{"formula": "4H-SiC", "sg": "P63mc, hexagonal", "case": "(Mg_Si + B_C) complex, 4H polytype, charge -2, spin 1/2, on the quasi-cubic site of C and the quasi-cubic site of Si, about C3v symmetry, nucleus: Si with 4 C at 1.89 to 1.91 Å, 2.89 Å from the atom with the most spin", "xc": "HSE06", "remark": "the isotropic part lacks core polarization", "²⁹Si A-tensor principal component of least magnitude [MHz]": -21.1, "²⁹Si principal hyperfine coupling constant (intermediate in magnitude) [MHz]": -21.1, "largest-magnitude principal value of the ²⁹Si hyperfine tensor [MHz]": -21.8}